Compound, Space group, Method, Remark, "E_mix (ref. V2O5 and Nb2O5, both P21/m) [meV atom⁻¹]"
Nb3VO10, No. 6, r²SCAN+D3(BJ)-ATM, doubtful: the cell and its end members may not have kept one structure, 29.47